Calculated properties

r2SCAN+rVV10 predicts that Zn substituting for Li in Li2VF6 (P42/mnm) (1 in 8) has a net spin moment of the cell of 5 μB and a largest spin moment on one atom of 1.148 μB.